Calculated properties

MgLa2Sn9 in P4/mmm, V_Sn^{0} (site 1 of 4), 24-atom cell, from the pure elements by r²SCAN+SOC (remark: doubtful: it includes the strain energy of another functional's geometry) → E_form 0.15 eV
Hf2Ni2Si3 in P21/m, Ni_i^{0}, 28-atom cell, from the pure elements by HSE06 (remark: doubtful: it includes the strain energy of another functional's geometry) → E_form 1.62 eV